## In2O3 (amorphous), In atom (bonded to 6 O at 2.09 to 2.41 Å), melt-quench model no. 4, without defects
LAK on r²SCAN geometries results
remark: such values missed their lab check, which had only other elements; a learned potential made the glass
quadrupole coupling C_Q of ¹¹⁵In: -317 MHz

## cubic carborundum (SiC) in F-43m, H interstitial at the (111) intrinsic stacking fault, net charge +1 e
r²SCAN (VASP) results
remark: not checked against measurements; uncertain by about 0.01 eV from the potential step across the fault
segregation energy (on the lowest site in the fault, negative if bound, from the side of the polar fault on which the guest's energy is lower): 0.031 eV
segregation energy (on the lowest site near the fault, negative if bound, from the side of the polar fault on which the guest's energy is lower): -0.015 eV

## adsorbed Rh2 cluster on fully passivated Si(100)-(2×1) with one Si–NH2 and one Si–H bond per dimer and every NH2 on the same side of the dimer row, best structure found, including reacted configurations
HSE06+D3(BJ)//r²SCAN+rVV10 results
remark: the same calculation in r2SCAN+rVV10 missed its lab check; may include a change of the surface itself; an atom lies within the surface; it reacts with the surface, and a lower structure may well be missing
binding energy per atom against isolated adatoms (positive if bound): 0.20 eV
binding energy per atom against free atoms (positive if bound): 4.72 eV

## oxygen vacancy with incorporated hydrogen near the interface of amorphous SiO2 on amorphous InGaZnO4, model 2, a-SiO2 side of interface 2, d = 5.7 Å
HISS results
remark: one site in one model; the passivant doesn't stay bonded at the defect; its depth differs with its charge; the same calculation in HSE06 missed its lab check
transition level above valence band of amorphous InGaZnO4 (+3/+1): 2.23 eV

## aluminium nitride (AlN), silicon replacing aluminum, defects of charge +1 at 1×10²⁰ cm⁻³, no scattering by free electrons or holes, mean over crystal directions
HSE06 (partly with r²SCAN force constants) + T-matrix and Boltzmann transport results
remark: the same calculation in r2SCAN missed its lab check on dopants that give free carriers
lattice thermal conductivity at 300 K (with only the defect's mass change): 340 W/(m K)

## titanium substituted for one ruthenium atom 4.2 Å beneath the CsCl-type RuSi(110) surface terminated by both ruthenium and silicon
BEEF-vdW on rescaled rev-vdW-DF2 geometries results
remark: the same calculation in rev-vdW-DF2 missed its lab check on pure metals
substitution energy (Ti taken from solid Ti, Ru returned to solid Ru): 1.04 eV

## V_O + 2H defect complex in low-density amorphous InGaZnO4 (4.75 g cm⁻³), site average
DFT (r2SCAN) results
remark: a learned potential made the glass; not checked against measurements; the RPA puts such levels lower in energy
transition level below conduction band (+2/0): -0.34 eV
transition level below conduction band (+2/0, after any downhill hop at each charge): -0.28 eV

## HfO2, recoiling O atom, monoclinic baddeleyite structure, axes a < b < c, β = 99°, bonded to 4 Hf, 192-atom cell at 0 K, kicked about 3° off the line of one of its bonds, towards that neighbour, 3° from pointing at a bonded neighbour, 53° from the c axis, on a line that passes 0.1 Å from the Hf atom 2.1 Å ahead, one trajectory after a recoil of 35.7 eV
r²SCAN molecular dynamics results
remark: the pseudopotentials are a few % off in the closest collision
potential energy over the perfect crystal's (at 312.71 fs): 14.91 eV
potential energy over the perfect crystal's (at 470.2 fs): 12.35 eV

## Ir in Fm-3m, Al-O pair (Al on Ir's site and O off-centre on a vacant Ir site), 108-site supercell
PBEsol on rescaled r²SCAN geometries results
remark: the same calculation in r2SCAN missed its lab check on indium's pairs in Cu and Ag; may include binding to the vacancy beside O
binding energy (of the most stable configuration found, positive if they attract): 0.860 eV

## Zn and Zr co-doped wurtzite Al0.75Sc0.25N (2.08% and 2.08% of cation sites, respectively), stress-free, Al34Sc12ZrZnN48 SQS supercell, one configuration
r²SCAN+rVV10 results
mean Born effective charge of Al (perpendicular to c): 2.61 e
mean Born effective charge of Al (along c): 2.73 e
mean Born effective charge of Sc (perpendicular to c): 3.01 e
mean Born effective charge of Sc (along c): 3.27 e
mean Born effective charge of Zn (perpendicular to c): 1.81 e
mean Born effective charge of Zn (along c): 1.90 e

## Ti2CdC in P63/mmc, r2SCAN structure
LAK results
ballistic conductance per area (across the (0001) plane): 0.195 ×10¹⁵ S/m²
ballistic conductance per area (across the (10-10) plane): 0.642 ×10¹⁵ S/m²
ballistic conductance per area (across the (11-20) plane): 0.622 ×10¹⁵ S/m²
ballistic conductance per area (across the (10-11) plane): 0.633 ×10¹⁵ S/m²

## tetragonal strontium titanium trioxide, vacancy–hydrogen complex (V_Sr–H_i), charge 0, spin 1/2, about C1 symmetry, nucleus: O with 2 Ti at 1.88 to 2.09 Å and 2 Sr at 2.67 to 2.68 Å, 2.66 Å from the atom with the most spin
r²SCAN on HSE06 geometries results
remark: this charge is never the stable one; some of the distortion may be the host's own
quadrupole coupling eQVzz/h of ¹⁷O: -1.67 MHz
net spin on the atom (in its Voronoi cell): 0.085 electrons

## amorphous Al2O3 with 7.2 OH per nm², Si atom (bonded to 2 H and I, and to O of the surface) of intact adsorbed SiH2I2, coverage 0.90 per nm²
PBEsol ΔSCF on r²SCAN+rVV10 geometries results
remark: its lab check passed, but had no case like this; one small patch, and a learned potential made the glass; the surface is metastable, as it has a lower form; partly dissociated, with a bond stretched by over 18%; a bond of the surface opens
core-level Si 2p3/2 binding energy (from the vacuum level of the adsorbate-free surface, calibrated to one measured line): 107.02 eV

## gas-phase reaction of B(CF3) with a free electron to produce B and the CF3⁻ anion
PBE0-D3(BJ)//ωB97X-D3(BJ) results
remark: not checked against measurements
thermochemical threshold energy at 0 K: 1.69 eV

## rocksalt-structured Ga0.75Sc0.25N with substitutional La at a cation fraction of 8.33%, stress-free, Ga32Sc12La4N48 SQS supercell, one configuration
DFT-PBEsol results
remark: the same calculation in r2SCAN+rVV10 missed its lab check
energy relative to the wurtzite phase: 390.9 meV per formula unit

## amorphous SiN:H containing 20 at.% hydrogen (modeled as Si44N62H26), one CO2 molecule
r²SCAN on r²SCAN+rVV10 geometries results
remark: not checked against measurements; the glass is a bond-switching model; for the intact gas, which may also react with the glass
solution energy at the lowest site (from the free gas, negative if bound, median over 5 cells): 0.17 eV